First-principles data

Q: What does LAK on r2SCAN geometries give for an O atom (bonded to 2 Ga and 1 Zn at 1.82 to 2.01 Å) in amorphous InGaZnO4 with a low mass density of 5.53 g cm⁻³ (no defects, quench #7) (remark: such values missed their lab check; a learned potential made the glass)?
A: The quadrupole coupling C_Q of ¹⁷O is 5.36 MHz.